1. the reaction H2* + Br* → HBr* + H* on Si/Ti-terminated C54-TiSi2(131) (axes a < b < c): harmonic transition-state theory on rev-vdW-DF2 (remark: this method missed its lab check on barriers; DFT didn't follow the whole path) log10 k_fwd (s⁻¹ per site, unit coverages) at 200 °C -8.5, log10 k_fwd (s⁻¹ per site, unit coverages) at 300 °C -4.8, log10 k_fwd (s⁻¹ per site, unit coverages) at 400 °C -2.1